DFT results

crystal  symmetry  case  method  calculated VBM–CBM gap [eV]  expt.
LuVO4  I41/amd, No. 141  with the lattice vectors of BiVO4  DD-PBE0  4.91  unstrained LuVO4 (I41/amd): band gap 3.8 eV (single crystal)
InNbO4  F-43m  -  SCAN+rVV10  4.90  -
CaPdGe  P63/mmc, No. 194  -  r2SCAN  0.00  -
CdZn3W4O16  P2, No. 3  +2% biaxial strain parallel to (100)  PBEsol+U  3.01  -